Simulation summary

## Sm2PdO4 (Cmce)
r2SCAN results
remark: 4f levels left out
energy above hull: 17 meV/atom
density: 8.01 g/cm³

## CrMg3N4 (Pmn2_1, orthorhombic)
r2SCAN results
bulk modulus: 135 GPa